Calculated properties

Task: estimate the HSE06 result for a Sb-on-Se substitution (next to 4 Cd) in tetragonal Cd4 Mg1 Se5 in I-4, #82 (sublattice concentration 1/15).
Answer: calculated largest spacing between adjacent energy levels near the Fermi level 0.666 eV, calculated E_LUMO − E_HOMO 0.491 eV, net spin magnetisation per cell 1 μ_B and maximum site-projected spin moment 0.339 μ_B

Q: What does optB88-vdW give for a (010) slab of monoclinic Ag2 Cd1 S3 Si1 Te1 in Cm, #8 (film thickness 11.8 Å)?
A: The calculated direct band gap is 1.418 eV.

Task: estimate the SG4 result for a sheet of monoclinic Nb1 S8 Se2 W4 in Cm, #8 (2 layers thick).
Answer: work function φ 5.5 eV

Task: estimate the r2SCAN result for a (001) slab of orthorhombic As2 Ca1 in Pnma, #62 (film thickness 5.2 Å).
Answer: work function φ 3.5 eV

Q: What does LDA give for a sheet of monoclinic Hf1 Pt1 Se3 Te1 in Cm, #8 (1 monolayer) (remark: doubtful: it includes the strain energy of another functional's geometry)?
A: The formation energy per atom is -0.6 eV per atom.

Q: What does HISS give for Cd substituting for Ga (8-fold site) in SrLaGa2 in P-1 (1 in 16)?
A: The density of states within about 0.4 eV of the Fermi energy is 0.537 states/eV per atom.

Task: estimate the SevenNet-l3i5 (machine-learned potential) result for the (010) surface of Ti3Mo5 in C2/m (4.5 Å film).
Answer: E_surf 2.1 J/m^2

Q: What does PBEsol give for a Ti-on-Sc substitution (site 1 of 3) in trigonal C2 Ge2 Sc3 Zr1 in P3m1, #156 (sublattice concentration 1/12)?
A: The density of states within about 0.4 eV of the Fermi energy is 0.288 states/eV per atom.

Task: estimate the LDA result for a neutral Pd vacancy in Y5PdCu4 in P4/mmm (40-atom cell, from the pure elements) (remark: doubtful: it includes the strain energy of another functional's geometry).
Answer: formation energy E_f 2.5 eV

Q: What does HSE06 give for tetragonal Nb1 Pd4 in I4/m, #87?
A: The density of states within about 0.2 eV of the Fermi energy is 0.531 states/eV per atom.

Task: estimate the HSE06 result for a Ge-on-Si substitution in tetragonal As4 Si1 Sn1 Zn2 in I-4, #82 (sublattice concentration 1/4).
Answer: calculated largest spacing between adjacent energy levels near the Fermi level 1.268 eV and calculated E_LUMO − E_HOMO 1.268 eV

Q: What does r²SCAN+rVV10 give for hexagonal Al6 Fe1 Ge2 in P-62m, #189?
A: The formation energy per atom is 0.0 eV per atom.